Calculated properties

Mo2ZnC (space group R-3m, no. 166) by HSE06 hybrid DFT -> ΔEf 0.05 eV/atom
Rb2CuNiCl6 (space group P-3m1) by DFT-LDA (remark: doubtful) -> ΔEf -1.40 eV/atom
MgNi2Al (space group P63/mmc) by DFT-LDA -> ΔEf -0.34 eV/atom
Pt2Ge3 (space group P63/mmc) by HSE06 hybrid DFT (remark: doubtful: it includes the strain energy of another functional's geometry) -> ΔEf -0.45 eV/atom